Calculations on a V_N carrying 2 extra H atoms near the SiO2 interface with the polar faces of Al0.25Ga0.75N (cation-polar (0001) Al0.25Ga0.75N/SiO2 interface #1, site 1.3 Å into Al0.25Ga0.75N) with r²SCAN (remark: one site in one model; the passivant doesn't stay bonded at the defect; the defect moves or rebonds away from this site; this method missed its lab check) yield a N–H interatomic distance, q = +1 of 1.017 Å, a harmonic wavenumber of the N-H stretching vibration for charge state +1 of 3455 cm-1, a N-H stretching-mode wavenumber including anharmonicity, charge state +1 of 3293 cm-1, a harmonic N–D stretching frequency, charge state +1 of 2524 cm-1 and an anharmonic N-D stretching frequency, charge state +1 of 2437 cm-1. With r²SCAN, we obtain for an As dangling bond (backed by two Ga and one Al) with added NH2 near the interface of Al2O3 on As-terminated GaAs(001) (1.0 Å into the GaAs from interface 2, the lower As-terminated (001) face of GaAs against Al2O3) (remark: one site in one model; the passivant also bonds to other atoms; this method missed its lab check) a N–H interatomic distance, q = 0 of 1.018 Å, a harmonic wavenumber of the N-H stretching vibration for charge state 0 of 3450 cm-1, a N-H stretching-mode wavenumber including anharmonicity, charge state 0 of 3294 cm-1, a harmonic N–D stretching frequency, charge state 0 of 2521 cm-1 and an anharmonic N-D stretching frequency, charge state 0 of 2438 cm-1.